Within DFT (PBE), a freestanding sheet of In5GaTe2Se4 is found to have a mean electron mass of 0.17 electron masses.

Within PW91, ordered Cd0.75Zn0.25Se (P3m1) (+4.5% uniaxial deformation along [11-20], cell otherwise fixed) is found to have a mean electron mass of 0.07 electron masses.

Zr3Sn3N8 (R-3m) was studied in WC, where its mean electron mass equals 0.51 electron masses.

Within DFT (PBE), AlB4N5 (R3m) is found to have a mean electron mass of 0.52 electron masses.

Within DFT (PBEsol), ordered ZnS0.625Se0.375 (P3m1) (under biaxial strain of +2% in the (0001) plane, other dimensions fixed) is found to have a mean electron mass of 0.13 electron masses.

Within r2SCAN meta-GGA, H4NF (P63mc) (-0.5% (0001) biaxial strain) is found to have a mean electron mass of 0.63 electron masses.

Within r2SCAN meta-GGA, CdSiO3 (R32) (on the lattice of ZnSiO3) is found to have a mean electron mass of 0.38 electron masses.

ordered AlP0.6As0.4 (I-4m2) was studied in DFT (PBEsol) (remark: doubtful), where its mean electron mass equals 0.36 electron masses.